Calculated properties

## a-InGaZnO (In:Ga:Zn = 1:1:2), Zn atom (neighbours O at 1.89, 1.98, 2.04 and 2.07 Å; nearest metal Ga at 2.70 Å; 3.66 Å from the defect) at an O vacancy (charge +2; the missing O was bonded to 2 In and 1 Ga; nearest metals In at 2.3 Å, In at 2.3 Å, Ga at 3.2 Å, Ga at 3.3 Å and Ga at 3.3 Å)
LAK ΔSCF on r2SCAN geometries results
remark: not checked against measurements; a learned potential made the glass; includes a lasting rearrangement of the glass; without the cell's charged background, about 0.2 eV higher per unit of positive charge
zinc 2p core-level binding energy minus its mean value in the film without defects: -0.14 eV

## gaseous Ba(OH), name: hydroxobarium
binary-encounter-Bethe (BEB) theory on Hartree-Fock orbitals with an ωB97M-V threshold results
remark: this method missed its lab check; too low, as an outer core shell is left out
peak total electron-impact ionisation cross-section: 8.62 Å²

## MoO2Cl on the Si-terminated (110) surface of Mo3Si precovered with 11.8 O/nm², slab area 1.35 × 10⁻¹⁴ cm² per cell
rev-vdW-DF2 results
remark: the surface itself rearranges; the layer rearranges into a higher form than its reference, and a lower one may exist; the layer has a lower arrangement that the search missed
shortest adsorbate-to-substrate Mo–Si bond distance: 2.41 Å
shortest bond from adsorbate Mo to surface Mo: 2.79 Å
shortest adsorbate-to-substrate O–Si bond distance: 1.66 Å
shortest adsorbate-to-substrate O–Mo bond distance: 2.26 Å
Mo–Cl bond distance in the adsorbate: 2.29 Å
length of the longest Mo-O bond within the adsorbed species: 2.05 Å

## wurtzite ZnO (space group P63mc), vacancy on Zn's site, charge -2
HSE06 (partly with r2SCAN force constants) + T-matrix results
remark: not checked against measurements; the defect's scattering is probably a little low; a charged defect's resonance can depend on the cell's size; a lower structure may have been missed; this charge state may not be the stable one; rough, as an atom is too loosely held to be harmonic
lowest frequency of resonant phonon scattering, identified from phase shifts, sharp or broad: 1.7 THz

## O vacancy near the SiO2/Si(001) interface (model 3), 0.9 Å into the Si from interface 1, total charge 0, reaction: Si-Si + H2 → Si-H + H-Si
RPBE results
remark: one path at one site in one model; not checked against measurements
initial-state energy relative to the isolated neutral site and gas-phase H2: 0.42 eV
TS energy referenced to the separated reactants, neutral site and gas-phase H2: 1.96 eV
EFS relative to neutral site + H2(g): 0.19 eV

## parallel bilayer of GaSe-type AlTe midway between AbbA BccB and AbbA CaaC stacking, sites labeled bottom to top, uppercase for anions and lowercase for cations
rev-vdW-DF2 results
remark: not checked against measurements; sensitive to the choice of valence shells
stacking energy relative to AbbA BccB: 18.56 meV per unit cell
d_int (distance between the layers' facing atomic planes): 3.614 Å

## cubic Y2O3 (space group Ia-3), (Si_Y + Zr_Y) complex, charge +1, spin 1/2, on the Y site with 6 O at a mean 2.28 Å and the Y site with 6 O at a mean 2.28 Å, about C1 symmetry, nucleus: O with 1 Si at 1.66 Å, 2 Y at 2.49 to 2.66 Å and 1 Zr at 2.76 Å, 2.76 Å from the atom with the most spin
r2SCAN on HSE06 geometries results
remark: this charge is never the stable one
¹⁷O NQCC: -3.89 MHz
integrated spin magnetization in the atom's Voronoi volume: 0.057 electrons

## HfZrO4 (space group Pc), Mg on Hf's site next to a vacancy of O, polar orthorhombic phase, Hf and Zr in alternate (001) planes, charge -1, spin 1/2, on the O site with 2 Hf and 1 Zr at a mean 2.11 Å, about C1 symmetry, nucleus: O with 2 Hf at 2.12 to 2.24 Å and 2 Zr at 2.15 to 2.23 Å, 2.23 Å from the atom with the most spin
PBEsol on HSE06 geometries results
isotropic hyperfine interaction with the oxygen-17 nucleus: -10.8 MHz
¹⁷O anisotropic HFCC A_aniso (A∥ = A_iso + 2A_aniso): -1.25 MHz
¹⁷O NQCC: -1.33 MHz
integrated spin magnetization in the atom's Voronoi volume: 0.011 electrons

## amorphous Ga-Zn oxide (Ga:Zn = 1:5), O atom (bonded to 1 Ga and 3 Zn; 3.52 Å from the defect) at an O vacancy (charge +2; the missing O was bonded to 4 Zn; nearest metals Zn at 1.6 Å, Zn at 1.9 Å, Zn at 2.2 Å, Zn at 2.5 Å and Zn at 3.1 Å)
r²SCAN results
remark: not checked against measurements; a learned potential made the glass; includes a lasting rearrangement of the glass; without the cell's charged background, about 0.2 eV higher per unit of positive charge; with the core hole its sign may differ
initial-state chemical shift of the O 1s binding energy from its mean in the defect-free film: 0.52 eV
O 1s BE shift (initial state only, same atom, defective minus pristine): 0.38 eV

## bilayer of H-MoSTe (Te-Mo-S from the bottom) on H-MoSTe (S-Mo-Te from the bottom) sliding from AbA BaB to AbA CbC stacking, sites labeled bottom to top, uppercase for anions and lowercase for cations
r2SCAN+rVV10 results
remark: not checked against measurements
peak shear stress τ_peak for interlayer slip from AbA BaB stacking: 747 MPa

## interstitial O near the interface of HfSiO4 on Si(001), 0.8 Å into the Si from interface 2, the lower (001) face of Si against HfSiO4, bonded to 2 Si at charge 0, bonded to 1 Hf + 1 Si at charge -2, Fermi level at the VBM of Si, against O2 molecules
HISS results
remark: one site in one model; its depth differs with its charge; not checked against measurements
E_form(q = -1): -0.98 eV

## O-deficient orthorhombic Pca2_1 HfO2 with uncompensated vacancies on 3.12% of the O sites, (001) film strained +2% biaxially, Hf32O62 model cell, polarization reversed uniformly by way of the tetragonal structure
LDA results
remark: not checked against measurements; the tetragonal structure is no minimum here, so the path may pass by others
reaction energy of polarization switching, E_final − E_initial, without dopant rearrangement: 0.1 meV per formula unit
half the switched polarization along c: 53.1 μC/cm²

## F-covered AlN(0001) (3 F per 4 topmost Al), N atom (bonded to 2 C and Hf; one of 2 alike) of intact adsorbed Hf(NMe2)4, surface coverage 1.00 nm⁻²
r2SCAN ΔSCF on r2SCAN+rVV10 geometries results
remark: not checked against measurements; the slab has an unscreened polarization field; partly dissociated, with a bond stretched by over 18%; a bond of the surface opens
N 1s binding energy minus that of N bonded to 2 C and one Hf in Hf(NMe2)4 gas: 0.49 eV
initial-state term of ΔEB(N 1s), referenced to N coordinated to 2 C and Hf in the free Hf(NMe₂)₄ molecule: 1.43 eV
part of the N 1s core-level shift arising from screening of the core hole, referenced to N bonded to 2 C and Hf in tetrakis(dimethylamino)hafnium vapor: -0.94 eV

## freestanding (100)-oriented film of rocksalt MgO (Fm-3m, 8 cation layers thick), 2×2 supercell, 4 HF adsorbed on each surface per 35 Å² cell
PBEsol on r2SCAN+rVV10 geometries results
remark: not checked against measurements; sensitive to the arrangement of H
magnitude of the vacuum-level offset between the two faces: 0.00 eV

## the aqueous cleavage of the Si-N bond of SiF2-NH in the ring SiF2NH(SiH2NH)2 (a cluster model of silicon nitride) by water (helped by H3PO4), 3 further explicit waters, etchant at 1 mol/L, associative path
ωB97M-V/C-PCM//B3LYP-D4 results
remark: this method missed its lab check; the change with temperature is unreliable; ωB97M-V's Si-N barriers are far below those from measured etch rates
log10 of the reaction rate per bond in 1/s from the Eyring equation at 80 °C with 1 M etchant: 0.2
log10 of the reaction rate per bond in 1/s from the Eyring equation at 160 °C with 1 M etchant: 2.5

## cubic InP (space group F-43m), (N_P + Va_P) complex, net charge +3 e
r²SCAN results
remark: such values missed their lab check, which had only other elements; one k-point can split like atoms by about 0.3 eV
In 3d initial-state CLS (binding-energy scale, perfect-crystal reference) of one atom at a distance of 5.0 Å from the defect centre: 1.24 eV
P 2p core-electron binding energy shift ΔCEBE referenced to defect-free bulk (initial-state model, mean of 4 atoms at a distance of 5.4 Å from the defect centre): 0.51 eV
P 2p initial-state CLS (binding-energy scale, perfect-crystal reference) of one atom at a distance of 6.2 Å from the defect centre: 0.46 eV

## gallium zinc oxide (amorphous, 1 Ga per 1 Zn), Zn atom (bonded to 5 O; 3.99 Å from the defect) at an O vacancy with one H 4.0 Å away (charge -1; as H on metal; the missing O was bonded to 2 Ga and 2 Zn; the metals nearest to the vacant site are Ga at 1.3 Å, Zn at 1.8 Å, Zn at 2.1 Å, Zn at 3.2 Å and Zn at 3.4 Å)
r²SCAN results
remark: such values missed their lab check; a learned potential made the glass; metals trap two of the electrons
⁶⁷Zn C_Q: 15.4 MHz
asymmetry parameter η of the electric field gradient tensor: 0.39

## Ce-doped antipolar orthorhombic Pbca ZrO2 with 12.5% of the cation sites occupied by Ce, Zr28Ce4O64 SQS supercell, one configuration, matched to the polar phase's (111) plane at +2% biaxial strain, own lowest-energy orientation
HSE06 on r2SCAN+rVV10 geometries results
remark: not checked against measurements
shift of the highest occupied level from its position in the polar Pca2_1 film, using anion alignment: -0.04 eV
conduction band minimum relative to that of the polar Pca21 film (aligned at the anions): 0.01 eV

## second transition state in the aqueous oxidation of the Si-Si bond of SiH3-SiH3 (a cluster model of silicon) by HO2⁻, 6 further explicit waters, etchant at 1 mol/L, multistep oxidation; at this point: Si-O forms, Si-Si breaks and O-O breaks
ωB97M-V/SMD//B3LYP-D4 results
Wiberg bond index (WBI) for the Si-Si bond to the departing group: 0.69
intrinsic atomic orbital partial charge on the central silicon atom: 0.32 e
charge of the departing Si atom in the intrinsic atomic orbital basis: 0.67 e
Wiberg bond order of the Si–O bond being formed: 0.19

## freestanding (111)-oriented monoclinic HfO2 (P21/c) thin film with a thickness of 6 cation layers, clean surfaces, 2 Y substituting for Hf and 1 O vacancy per 49 Å² cell, dopants in the subsurface (second) cation layer
PBEsol on r2SCAN+rVV10 geometries results
remark: the same calculation in r2SCAN+rVV10 missed its lab check
ΔE_seg of Y from the middle of the slab (favorable if < 0): -0.553 eV per Y

## TiN (space group Fm-3m), Sb_i defect
RPBE on r2SCAN geometries results
remark: not checked against measurements; it pushes an atom of N off its site
solution energy of Sb relative to bulk Sb: 13.58 eV

## zb-AlN with 2.08% P on the anion sublattice, σ = 0, Al48PN47 supercell
LDA results
remark: not checked against measurements
unit-cell parameter a: 4.364 Å

## cobalt at the Σ3 (111) coherent twin boundary with a [1-10] tilt axis in fcc rhodium, occupying Rh lattice sites, 5.33 solutes per nm²
LDA results
local magnetic moment on the Co solute: 1.57 Bohr magnetons

## GaN (wurtzite), Fe content 4.17% of cation sites, stress-free, Ga46Fe2N48 SQS supercell, one configuration, monodomain
GGA-PBEsol results
remark: not checked against measurements
stress-form piezoelectric constant (e33): 0.74 C/m²
stress-form piezoelectric constant (e31): -0.42 C/m²
stress-form piezoelectric constant (e15): -0.28 C/m²
piezoelectric stress constant e31,f of a clamped thin film: -0.61 C/m²

## gaseous SiH3CH2SiH2Me, name: 1,3-disilabutane
binary-encounter-Bethe (BEB) theory on G0W0 levels//ωB97X-D3(BJ) results
remark: this method missed its lab check
peak total electron-impact ionisation cross-section: 14.8 Å²

## the reaction Ir(cyclo[C(CH2CH2)CHCHCHCH])* → Ir* + cyclo[C(CH2CH2)CHCHCHCH]* on Ir(100)
optB88-vdW//rev-vdW-DF2 results
remark: this method puts whole depositions too far uphill; an adsorbate's ring lies on the surface, and has nearly left its metal
reaction energy with each species adsorbed separately: -0.02 eV

## HfO2 (space group Pca21), Sr on Hf's site next to Ti on Hf's site, in its lowest form at each charge
r²SCAN results
remark: the pair may not be bound; the supercell may bias an open shell's anisotropy; not checked against measurements
lowest principal value of the defect elastic dipole, q = -4, Fermi energy at the valence-band maximum (expansion positive): 17.7 eV
P2 (principal elastic dipole components ordered P1 ≤ P2 ≤ P3, positive = expansive), q = -4, EF = E_VBM: 29.7 eV
P_max(q = -4, EF = E_VBM), largest eigenvalue of the elastic dipole tensor (positive = expansion): 36.0 eV

## clean (110) surface of tantalum, Cl atom (bonded to 3 Ta of the surface) of the adsorbed product of the step AlCl3 → AlCl2* + Cl*, surface coverage 0.81 nm⁻²
r2SCAN+rVV10 results
remark: the product may have lower forms
smallest r(Cl–Ta) to a substrate atom: 2.54 Å
length of the longest bond from chlorine to surface tantalum: 2.67 Å
perpendicular height above the outermost heavy atom of the adsorbate-free substrate: 1.8 Å

## formation of VO(SiCl3)Cl2 from VOCl3 and SiCl2 via gas-phase insertion
PW6B95-D3(BJ)//ωB97X-D3(BJ) results
remark: the same calculation in ωB97M-V missed its lab check on transition metals' reaction enthalpies; a species has a lower, rearranged form
ΔH of reaction at 298 K: -126.2 kJ/mol

## otherwise H-covered Si(110), reaction SiH2Cl2(g) → SiHCl2* + H* (dissociative adsorption) at two top atoms that face each other across a trough (bare Si and bare Si), 1.25 nm² cell
RPBE//r2SCAN+rVV10 results
remark: not checked against measurements
binding energy before reaction (negative if bound): 0.22 eV
product energy referenced to the separated reactants: -1.66 eV

## monoclinic ZrO2 (space group P2_1/c), (Ta_Zr + Y_Zr) complex, charge -1, spin 1/2, about C1 symmetry, nucleus: O with 1 Zr at 2.01 Å, 1 Ta at 2.03 Å and 1 Y at 2.29 Å, 2.03 Å from the atom with the most spin
DD-PBE0 on HSE06 geometries results
isotropic hyperfine interaction with the oxygen-17 nucleus: 5.02 MHz
¹⁷O anisotropic HFCC A_aniso (A∥ = A_iso + 2A_aniso): -2.56 MHz
¹⁷O NQCC: -1.75 MHz
integrated spin magnetization in the atom's Voronoi volume: 0.033 electrons

## Mg3CdTe4 (space group P-43m), As_Cd defect, ordered phase of the alloy
HSE06 results
emission FWHM at 300 K for hole capture in charge state 0: 0.52 eV